Within HISS, the H_i defect in amorphous In-Ga-Sn-Zn oxide (In:Ga:Sn:Zn = 2:1:1:2) (remark: a learned potential made the glass; not checked against measurements) is found to have a sample-to-sample standard deviation of the transition level ε(+1/-1) between the lowest-energy sites of the respective charge states, with only the hydride counted at q = -1 of 0.19 eV.

H_i defect in amorphous In-Sn-Zn oxide, cation ratio In:Sn:Zn = 3:1:2 was studied in HSE06 (remark: a learned potential made the glass; not checked against measurements; the RPA puts such levels lower in energy; some of its traps are shallow in r2SCAN, and may ionise in a larger cell), where its spread (σ) between samples of the ε(+1/-1) level, each charge at its own most stable site equals 0.13 eV.